Computed values

compound	space group	case	functional	remark	result
Ca2ScAg3	P4/mmm	-	HSE06	-	bulk modulus 46 GPa
ordered Sr0.75Ca0.25Se2	P2	+2.4% [001] uniaxial strain	SG4	-	lowest optical phonon at the zone centre (negative if imaginary) 50.24 cm⁻¹
TiAl4O8	C2/m	-	HSEsol	-	bulk modulus 195 GPa
AlBNP	Pmc21	+3% biaxial strain in the (001) plane	r2SCAN	-	lattice constant a 3.320 Å; lattice constant b 5.885 Å; lattice constant c 4.929 Å; density 2.855 g/cm³; mean distance to the nearest neighbour 1.797 Å; shortest distance from P to its first shell of neighbours 2.080 Å
WTiB	Cmcm	-	PET-MAD-S 1.6 (machine-learned potential)	-	bulk modulus 203 GPa
MgAu2SiTe4	I-4	-	TPSSh	-	theoretical smallest direct gap 0.791 eV
CO2	R-3m	under 6 GPa	r2SCAN+D3(BJ)	-	lowest optical phonon at the zone centre (negative if imaginary) 251.2 cm⁻¹
RuIr3	Pmmm	-	HSE06	doubtful: it includes the strain energy of another functional's geometry	formation energy -0.02 eV per atom